DFT results

With strained cells' stresses (r²SCAN), we obtain for Se2S [C2, #5] a longitudinal modulus M passed to AMSET of 22 GPa.
Calculations on PbGe5O12 [P2, #3] with r2SCAN meta-GGA yield a volume per atom of 10 A^3/atom.
With r2SCAN meta-GGA, we obtain for kesterite-type Cu2ZnSiTe4 a bulk modulus B_0 of 56 GPa.
Calculations on Ti2InN [R-3m] with r2SCAN meta-GGA yield a net magnetic moment μ of 0.0 μB/atom.
With Boltzmann equation in PET-MAD, on a structure that the potential relaxed and DFT didn't, we obtain for Al4CON2 [I-42m, #121] (temperature: 300) an average lattice thermal conductivity at 300 K from the Boltzmann transport equation with a machine-learned potential of 88.21 W/mK, a largest principal value of the lattice thermal conductivity tensor at 300 K (machine learning interatomic potential, phonon BTE) of 89.88 W/mK, a κ_L along the lowest-κ direction at 300 K (MLIP, BTE) of 84.86 W/mK, a lattice thermal conductivity anisotropy ratio κ_max/κ_min at 300 K (BTE, machine-learned potential) of 1.06, a mean phonon thermal conductivity κ_ph at 300 K for isotopically pure material (Boltzmann transport, machine-learned force field) of 88.34 W/mK and a mean frequency-normalised phonon linewidth at 300 K from MLIP-based Boltzmann transport of 0.32 %.
With GGA-PBEsol, we obtain for ScTiB4 [Pmma, #51] a bulk modulus B_0 of 231 GPa.
Calculations on hafnium digermanide (HfGe2) [Fddd, #70] with r2SCAN meta-GGA yield a formation energy from the elements of -0.4 eV/atom.
Calculations on the (10-1) surface of Cs2TlSb7 [P-1] with r²SCAN+rVV10 yield a specific surface energy of 0.2 J m-2.
Calculations on Ac2O3 [P-3m1] (temperature: 300) with Boltzmann equation in r²SCAN yield a directionally averaged lattice contribution to the thermal conductivity at 300 K (DFT, r2SCAN) of 3.8 W/mK, a smallest eigenvalue of the κ_L tensor at 300 K (r2SCAN-BTE) of 3.55 W/mK, a κ_L,max/κ_L,min at 300 K (r2SCAN, BTE) of 1.11, a mean fractional phonon linewidth at T = 300 K from r²SCAN Boltzmann transport calculations of 3.40 % and an off-diagonal share of the lattice thermal conductivity at 300 K from r2SCAN Boltzmann transport of 5.00 %.
With r²SCANh, we obtain for Ti7Ta4O24 [Pmmm, #47] a formation energy from the elements of -3.2 eV/atom.
Calculations on Cs4SCl2 [Cmmm] with r²SCAN+rVV10 yield a maximum acousto-optic figure of merit M_2 for longitudinal waves of 148.49 10⁻¹⁵ s³/kg, a maximum Brillouin figure of merit n⁷p²/(ρv) of 764 10⁻⁹ m² s/kg, a dn_avg/dP of 91.86 10⁻³ per GPa and a max. stress optical coefficient (SOC) of 43.48 per TPa.
With r2SCAN meta-GGA, we obtain for the (0001) face of Ti2NbHgB4 [P-6m2, #187] a specific surface energy of 1.7 J m-2.